Calculated properties

formula, case, functional, remark, result
the reaction SiH2I2* → SiHI2* + H* on Co/Si-terminated CoSi(100) precovered with 1.9 (EtCp) per nm², 1.56 nm² cell, RPBE//rev-vdW-DF2, it may split as it lands, activation barrier from the adsorbed reactant 0.19 eV
the reaction CH3CH2I* → CH2CH2I* + H* on Ir(111) precovered with 1.9 hfac per nm², "1.61 nm² cell, hfac: hexafluoroacetylacetonate", r²SCAN+rVV10//rev-vdW-DF2, the same calculation in rev-vdW-DF2 missed its lab check on clean surfaces' barriers, activation barrier from the adsorbed reactant 0.83 eV; reverse activation barrier from the separately adsorbed products 0.83 eV
surface reaction SiH2Cl2* → SiHCl2* + H* on silicon-terminated TaSi2(10-12) precovered with 7.9 CH3O/nm², A = 1.53 nm², rev-vdW-DF2, "this method missed its lab check on clean surfaces' barriers; the surface itself rearranges; the layer rearranges into a lower form than its reference; an adsorbed state may be short-lived; it may split as it lands; the layer has a lower arrangement that the search missed; counts from the reactant's rearranged layer; the top may be too high, as its layer is in a higher form than the reactant's; the search may have missed a lower arrangement of the layer; may include a further rebuilding of the surface; the barrier may be too low, as DFT didn't follow the whole path", activation barrier from the adsorbed reactant 0.74 eV
Si3H8* → SiH3SiHSiH3* + H* on Si-terminated C54-TiSi2(111) with 5.9 I/nm² preadsorbed, A = 1.36 nm², r²SCAN+rVV10//rev-vdW-DF2, the same calculation in rev-vdW-DF2 missed its lab check on clean surfaces' barriers; it may split as it lands; the layer has a lower arrangement that the search missed, activation barrier from the adsorbed reactant 1.25 eV
CH3OH* dissociation to CH3* + OH* on Mo(321) with 1.8 acac/nm² preadsorbed, "1.67 nm² cell, acac: acetylacetonate", rev-vdW-DF2, this method missed its lab check on clean surfaces' barriers; the layer has a lower arrangement that the search missed; the program warned about an electronic state, activation barrier from the adsorbed reactant 0.84 eV; reverse activation barrier from the separately adsorbed products 3.06 eV
"SiH2Cl2(ads) → SiH2Cl(ads) + Cl(ads) on Si-terminated IrSi(011), axes b < a < c, at an F precoverage of 5.1 nm⁻²", A = 1.57 nm², r²SCAN+rVV10//rev-vdW-DF2, "the same calculation in rev-vdW-DF2 missed its lab check on clean surfaces' barriers; it may split as it lands; only an estimate, as no saddle converged", activation barrier from the adsorbed reactant 0.72 eV
reaction Rh(EtCp)(chd)* → Rh(cyclo[C(CHCH3)CHCHCHCH])(chd)* + H* on Rh(211) precovered with 7.9 NH per nm², "1.78 nm² cell, chd: 1,3-cyclohexadiene", optB88-vdW//rev-vdW-DF2, the same calculation in rev-vdW-DF2 missed its lab check on clean surfaces' barriers, activation barrier from the adsorbed reactant 1.45 eV; energy of the transition state relative to the gas-phase reactant 0.26 eV
bond scission in SiHF3* yielding SiF3* + H* on Si-terminated HfSi(210) (axes chosen so that b < c < a), -, r²SCAN+rVV10//rev-vdW-DF2, the same calculation in rev-vdW-DF2 missed its lab check, activation barrier from the adsorbed reactant 0.19 eV; energy of the transition state relative to the gas-phase reactant -1.01 eV
breakup of surface-bound CCHCHC into adsorbed CHCHC and a C adatom on the (0001) face of ruthenium already carrying 9.8 oxygen atoms per square nanometer, A = 1.02 nm², rev-vdW-DF2, "this method missed its lab check on clean surfaces' barriers; the barrier may be too high, as the path starts above the reactants' lowest state", "activation barrier from the adsorbed reactant 2.26 eV; reverse activation barrier from the separately adsorbed products 0.87 eV; energy of the transition state less that on the clean surface, both relative to the gas 2.47 eV"
reaction Ti(N(CH3)2)2Cl2* → Ti(N(CH3)2)2Cl* + Cl* on Al-terminated Al3Ti(110) precovered with 5.0 C2H5 per nm², A = 1.4 nm², optB88-vdW//rev-vdW-DF2, "the same calculation in rev-vdW-DF2 missed its lab check on clean surfaces' barriers; only an estimate, as no saddle converged", activation barrier from the adsorbed reactant 0.99 eV; energy of the transition state relative to the gas-phase reactant 0.25 eV
the reaction tmeda* → CH3N(CH3)CH2CH2* + N(CH3)2* on Al-terminated Ni2Al3(10-11), tmeda: tetramethylethylenediamine, r²SCAN+rVV10//rev-vdW-DF2, the same calculation in rev-vdW-DF2 missed its lab check, activation barrier from the adsorbed reactant 1.07 eV; energy of the transition state relative to the gas-phase reactant -0.69 eV
the reaction Pt(CH2CHCH2)2* → Pt(CH2CHCH2)* + CH2CHCH2* on Si-terminated PtSi(011) (axes b < a < c) precovered with 5.7 Cl per nm², 1.58 nm² cell, optB88-vdW//rev-vdW-DF2, the same calculation in rev-vdW-DF2 missed its lab check on clean surfaces' barriers; the saddle is mainly another motion than the bond's breaking, "activation barrier from the adsorbed reactant 0.33 eV; energy of the transition state relative to the gas-phase reactant -0.43 eV; energy of the transition state less that on the clean surface, both relative to the gas 2.99 eV"
surface reaction cyclo[CH2CH2CH2CHCH2CH2CHCH](ads) → cod(ads) + H(ads) on Pt(111), "cod: 1,5-cyclooctadiene", optB88-vdW//rev-vdW-DF2, the same calculation in rev-vdW-DF2 missed its lab check, activation barrier from the adsorbed reactant 0.91 eV
reaction Al(CH3CH(CH2)CH3)2(EtCp)* → Al(CH3CH(CH2)CH3)(EtCp)* + CH3CH(CH2)CH3* on Al-terminated RuAl(100), -, optB88-vdW//rev-vdW-DF2, "the same calculation in rev-vdW-DF2 missed its lab check; an adsorbate's ring lies on the surface, and has nearly left its metal", activation barrier from the adsorbed reactant 0.48 eV
reaction Ni(acac)2* → Ni(CH3C(O)CHC(CH2)O)(acac)* + H* on Ni/Si-terminated NiSi(111) precovered with 2.6 H per nm², "1.54 nm² cell, acac: acetylacetonate", r²SCAN+rVV10//rev-vdW-DF2, the same calculation in rev-vdW-DF2 missed its lab check on clean surfaces' barriers, activation barrier from the adsorbed reactant 1.23 eV
the reaction SiH3Cl* → SiH3* + Cl* on Ni-terminated δ-Ni2Si(100) (axes b < a < c) precovered with 2.9 CH2CHCH2 per nm², 1.05 nm² cell, rev-vdW-DF2, "this method missed its lab check on clean surfaces' barriers; the layer rearranges into a higher form than its reference, and a lower one may exist; the barrier may be too high, as the path starts above the reactants' lowest state; the barrier may be too low, as DFT didn't follow the whole path", activation barrier from the adsorbed reactant 0.90 eV; reverse activation barrier from the separately adsorbed products 1.17 eV